At the DFT-HSE06 level, BaSrCoPdN in Imma shows a density of states within about 0.4 eV of the Fermi level of 0.326 states/eV per atom and a highest zone-centre vibration of the computed cell of 818.7 cm⁻¹.